A substitutional Au dopant complexed with the Cr interstitial in Si (charge 0, spin 3/2, about C3v symmetry, nucleus: Cr with 9 Si at 2.51 to 2.75 Å and 1 Au at 2.61 Å, part of the defect and with the most spin) was studied in DD-PBE0 on HSE06 geometries (remark: transition-metal guests' couplings missed their lab check; may be spin-contaminated; sensitive to the k-mesh; the orbital term is left out, and may be large), where its isotropic component of the chromium-53 hyperfine tensor equals 9.94 MHz and its axial part (A∥ − A_iso)/2 of the ⁵³Cr hyperfine tensor equals 1.17 MHz.